DFT results

Q: What does r2SCAN give for Ti2Ru6C (Fm-3m)?
A: The energy of formation is -0.3 eV/atom.

Task: estimate the RPA@r²SCAN result for ordered Ge0.5Si0.5O2 (Pmmm).
Answer: energy of formation -2.4 eV/atom